| Crystal | System | Theory | Remark | Reaction energy per F atom for HF(g) → F* + ½ H$_2$(g), negative if exothermic [eV] |
|---|---|---|---|---|
| a layer of atomic F on the N-terminated ε-TaN(10-11) surface | 4.8 F atoms/nm² | RPBE on rescaled rev-vdW-DF2 geometries | the same calculation in rev-vdW-DF2 missed its lab check on pure metals | -2.01 |
| layer of atomic F on the Pd(111) surface | fluorine coverage 5.0 nm⁻² | rev-vdW-DF2 | this method missed its lab check on pure metals | 0.50 |
| a layer of atomic F on the Ru/Si-terminated CsCl-type RuSi(110) surface | 5.5 F atoms/nm² | rev-vdW-DF2 | this method missed its lab check on pure metals; metastable, as a structure with another adatom moved lies lower | -0.78 |